Calculated properties

HfTeH2 (R3m)
functional: HISS
incompressibility: 100 GPa